compound	space group	case	method	calculated E$_{gap}$ [eV]
Ba1 Ir1 O6 Pd1	P312	-2.4% (0001) biaxial strain, out-of-plane dimension fixed	GGA-PBEsol	0.00